First-principles data

| Compound | Case | Functional | Remark | log10 θ_eq of the intact molecule at 250 °C, neglecting reactions |
|---|---|---|---|---|
| amorphous SiO₂ surface bearing 4.1 OH groups per nm² | H2 adsorbed on a full inhibitor layer of bis(dimethylamino)dimethylsilane (bound by SiMe2(NMe2)2 + H* → SiC4H12N* + C2H7N; 2.1 per nm²), supercell area 1.45 nm², p_gas = 10 Pa | transition-state theory on HSE06-D3(BJ)//r2SCAN+rVV10 | r2SCAN+rVV10 missed its lab check on layers' densities and losses; one patch of a glass that a learned potential made; the slab has a lower form | -8.4 |